compound  case  functional  remark  maximum displacement of the host atoms [Å]  deformation energy E_def of the host lattice [eV]
subsurface C_i in Ir(100)  1.7 C/nm², most stable site at depth ≤ 2.15 Å  rev-vdW-DF2  the real surface reconstructs, unlike this one  1.01  2.07
P* on Si-terminated CoSi2(111)  2.0 × 10¹⁴ P atoms/cm², lowest-energy position  rev-vdW-DF2  -  0.25  0.38
saddle point for C migration into the Rh(110) surface  between the most stable absorbed states of C at depths ≤ 2.15 Å and 2.15–4.3 Å, at 1.6 atoms/nm²  rev-vdW-DF2  -  0.54  1.45
interstitial phosphorus just below the silicon-terminated (111) surface of C54-phase TiSi2  axes a < b < c, 1.5 P atoms/nm², most stable site 2.15 to 4.3 Å deep  rev-vdW-DF2  the clean surface is partly reconstructed; metastable, as a structure with a displaced host atom lies over 1 eV lower  0.93  3.43